DFT results

compound & symmetry & method & computed band gap [eV] \\
\hline
TiGeSi & Fdd2 & r²SCAN & 0.00 \\